First-principles data

DFT-r2SCAN predicts that a rhenium dopant on a bismuth site in Bi<sub>2</sub>MgO<sub>6</sub> [P4<sub>2</sub>/mnm] (1 out of 8) (remark: doubtful) has an energy of substitution of -3.79 eV.
DFT-r2SCAN predicts that a gold dopant on a copper site (5-fold site) in Cu<sub>3</sub>MgSr<sub>2</sub>As<sub>4</sub> [C222] (1 out of 9) has a N(E) within ~0.4 eV of E<sub>F</sub> of 0.140 states/eV per atom.
DFT (LDA) gives a cadmium dopant on a zinc site (10-fold site) in Zn<sub>10</sub>Cu<sub>2</sub>Zr [P-1] (1 out of 20) a N(E) within ~0.4 eV of E<sub>F</sub> of 0.297 states/eV per atom.
mBEEF predicts that a nickel dopant on a copper site (next to 8 Al and 3 Co) in Al<sub>6</sub>Cu<sub>2</sub>CoIr [P3m1] (25% Ni-doped) has a N(E) within ~0.4 eV of E<sub>F</sub> of 0.338 states/eV per atom.
MS-B86bl predicts that ordered CrSeCl<sub>0.5</sub>I<sub>0.5</sub> [Pmm2] has a calculated electronic band gap of 0.47 eV.
DFT-r2SCAN gives a tin dopant on a thallium site (6-fold site) in Tl<sub>5</sub>Nb<sub>2</sub>S<sub>4</sub>Cl<sub>9</sub> [Immm] (1 out of 10) a lattice constant a of 7.112 Å, a lattice constant b of 9.109 Å, a unit-cell parameter c of 16.13 Å, a doped-site bond distance d<sub>avg</sub>, averaged over the 6 nearest neighbours of 2.885 Å and a relative change in mean atomic volume of -2.175 %.
DFT-HSE06 gives a (11-20) slab of ZnAuLa<sub>2</sub>Si<sub>2</sub> [P-6m2] (6.4 Å slab) (remark: doubtful: it includes the strain energy of another functional's geometry) a surface energy σ of 1.27 J m⁻².
PBEsol+DMFT predicts that a barium dopant on a strontium site in RuTiSr<sub>2</sub>O<sub>6</sub> [Fm-3m] (1 out of 8) has a largest long-lived d-shell local moment in the paramagnetic state of 1.547 Bohr magnetons and an instantaneous d-shell moment (maximum over sites) of 1.986 Bohr magnetons.
DFT-HSE06 gives the (001) surface of GdRu2B2 [Fddd] (4.9 Å film) a N(E) within ~0.2 eV of E<sub>F</sub> of 0.313 states/eV per atom, a near-E<sub>F</sub> spin polarization of 4.63 % and a largest local magnetic moment (spin contribution) of 7.046 Bohr magnetons.
SG4 predicts that In<sub>2</sub>Ba<sub>3</sub>As<sub>3</sub>P [Cm] has a N(E) within ~0.4 eV of E<sub>F</sub> of 0.111 states/eV per atom.
DFT-HSE06 gives a film, in (10-10) orientation, of Cu<sub>2</sub>LaMg (ca. 8 Å thick, outermost copper exchanged for gold) a calculated electronic band gap of 0.00 eV.
DFT-r2SCAN predicts that Hf3ZrP3O [Imma] has a N(E) within ~0.4 eV of E<sub>F</sub> of 0.491 states/eV per atom.
vdW-DF3-opt1 gives a (100) film of RuRh4Pt4 (about 8 Å thick (on the ordered crystal's own axes), with Pd for the outermost Pt) a vacuum work function of 4.92 eV.
DFT-PBEsol gives a film, in (110) orientation, of AlCuPtMn (ca. 11 Å thick, outermost aluminum exchanged for cadmium) a magnetization M of 0.96 μB per atom.
DFT-PBEsol predicts that a (0 0 1) slab of MoTiSi<sub>4</sub> [C2/m] (21.2 Å slab) has a N(E) within ~0.2 eV of E<sub>F</sub> of 0.532 states/eV per atom.
BEEF-vdW gives a (1 1 0) slab of SrAsH [P2<sub>1</sub>/m] (9.5 Å slab) an electron affinity of 2.83 eV.
DFT (LDA) predicts that a (0 0 1) slab of Rh<sub>3</sub>Zr<sub>2</sub>Hf [Immm] (14.9 Å slab) (remark: doubtful: it includes the strain energy of another functional's geometry) has a surface energy σ of 1.91 J m⁻².
evGW@r2SCAN gives AlB<sub>5</sub>N<sub>6</sub> [P3m1] a calculated largest E<sub>g</sub> near the Fermi energy of 5.151 eV and a calculated HOMO-LUMO energy gap ΔE<sub>HL</sub> of 5.151 eV.
DFT-PBEsol gives Cl substituting for Se in Y2CdSe4 [I41/amd] (1 in 16) a calculated largest E<sub>g</sub> near the Fermi energy of 0.671 eV and a calculated HOMO-LUMO energy gap ΔE<sub>HL</sub> of 0.000 eV.
DFT-PBEsol predicts that neutral palladium on the platinum site in Pd<sub>2</sub>PtSc<sub>5</sub> [Fmmm] (relative to the pure elements, supercell of 32 atoms) (remark: doubtful: it relaxed to a cell whose proportions differ from the given one's by over 8%) has an E<sub>form</sub> of 0.95 eV.
DFT-PBEsol gives a potassium dopant on a barium site in AuMgBa [P-6m2] (1 out of 8) an energy of substitution of 0.81 eV.
DFT-PBEsol gives Sn<sub>2</sub>BaCs<sub>2</sub>S<sub>4</sub> [C2/m] a reciprocal of the direction-averaged inverse hole effective mass of 0.571 mₑ, a Hill-averaged shear modulus G<sub>H</sub> of 8.98 GPa, a Young's modulus E in the Hill approximation of 23.72 GPa, a VRH Poisson's ratio of 0.321 and a longitudinal wave speed c<sub>L</sub> in a polycrystal of 2.784 km s⁻¹.
DFT-r2SCAN predicts that a neutral vacancy on the nitrogen sublattice (next to 2 Ge and 2 Si) in HfGe<sub>2</sub>Si<sub>3</sub>N<sub>8</sub> [C2/m] (56-atom host supercell) has an average nearest-neighbor outward relaxation at the defect site of 0.296 Å and a largest displacement magnitude among host-lattice atoms of 1.141 Å.
PBEsol+D3(BJ) gives GaAlTeSe<sub>4</sub> [I-4] a B<sub>0</sub> of 36 GPa.
DFT (LDA) gives the (100) surface of Y3Pd [Pnma] (3.5 Å film) (remark: doubtful: it includes the strain energy of another functional's geometry) a surface energy σ of 1.56 J m⁻².
r2SCAN+rVV10+SOC gives a tin dopant on an aluminum site (site 3 of 5) in Al<sub>7</sub>Ba<sub>2</sub>Ge [P-4m2] (1 out of 28) an energy of substitution of -0.22 eV.
DFT-r2SCAN gives the (100) surface of MnAu3 [I4/mmm] (8.0 Å film) a surface energy σ of 1.20 J m⁻².
DFT-PBEsol gives a film, in (110) orientation, of AlCa<sub>2</sub>Sr (≈8-Å-thick layer, indices in the ordered crystal's lattice basis) a lattice constant a of 5.450 Å, a lattice constant b of 9.415 Å, a mean NN distance of 3.358 Å and a z<sub>max</sub> − z<sub>min</sub> of the atomic positions of 5.754 Å.
v2-sregTM gives the (110) surface of PtAl3 [Pnma] (7.6 Å film) a vacuum work function of 4.26 eV.
HSE06+D3(BJ) gives tin disulfide [P4<sub>2</sub>/nmc] an average volume per atom of 24.8 Å^3/atom.
r2SCAN+D3(BJ) gives an atomically thin sheet of TiPt<sub>3</sub>TeSe<sub>7</sub> [Cm] (2L) (remark: doubtful) an electron affinity of 5.35 eV.
PBEsol+DMFT gives Mo substituting for Sb in Ba3MnSb2O9 [P-3m1] (1 in 4) a largest long-lived d-shell local moment in the paramagnetic state of 4.773 Bohr magnetons and an instantaneous d-shell moment (maximum over sites) of 4.797 Bohr magnetons.